DFT results

According to DFT (PBEsol), Cl substituting for Ni at the coincidence interface of Pnma NiSi(010) with Ta-terminated WC-type TaN(0001) (one solute atom per 1.42 nm², matched at 5:19 surface cells, rotated by 7.4°, TaN strained by 3.5% and -3%) (remark: the same calculation in r2SCAN missed its lab check; an idealized interface, with no sites tried inside the TaN; the conductor would break within itself first) has a free-surface minus interface segregation energy per solute atom (Rice-Wang, negative = embrittling), with the solute on the TaN fracture surface of -4.18 eV.